Simulation summary

linear response in r²SCAN predicts that Th₅Rh₂ (No. 15) has a λ_ep (r2SCAN) of 0.88.

r²SCAN predicts that Zr₃SiC₂ (No. 194) has a mass density of 5.93 g cm⁻³, a decomposition energy (negative if stable) of 76 meV/atom, a cohesion energy of 7.07 eV per atom and a Fermi-level density of states of 0.28 per eV per atom.

r²SCAN predicts that CeIrGe₃ (No. 107) has a shear modulus of 52 GPa and a Young's modulus E of 134 GPa.

r²SCAN, for the best-conducting or the mean polarisation predicts that SnTe2 (P-3m1) (remark: above a zero of ε1 at 0.86 eV that is too damped to count) has a lowest plasmon excitation energy (polarization-averaged or polarized along the best-conducting direction) of 5.95 eV.

r²SCAN, for the best-conducting or the mean polarisation gives half-Heusler MgNiSb a lowest plasmon excitation energy (polarization-averaged or polarized along the best-conducting direction) of 2.11 eV.

r²SCANh gives lunar caustic (No. 160) a calculated E_g of 3.13 eV.

DD-r²SCANH with spin-orbit coupling predicts that Lu₃ScO₆ (No. 148) has a smallest vertical gap relative to the band gap E_g, both from DD-r2SCANH of 0.00 eV.

r²SCAN gives Sc₂Pt₄GaGe (No. 38) a B_0 of 167 GPa.

r²SCAN gives MgGaO(BO₃) (No. 62) a high-frequency dielectric constant of 3.15, a wavenumber of the lowest optical phonon at the Γ point of 92 cm^-1 and a highest phonon frequency at Γ with the non-analytical term correction of 1499 cm^-1.

r²SCAN, with HSE06's ε∞ predicts that Gd2Si2O7 (P-1) has a static dielectric constant κ of 13.4.

r²SCAN+rVV10 predicts that the YSc₃O₆ (1 0 3̄) surface (No. 11) has a surface energy per unit area of 1.67 J m⁻².

r²SCAN gives the Sr₅Nb₄O₁₅ (0001) surface (No. 165) an ionisation energy of 5.53 eV.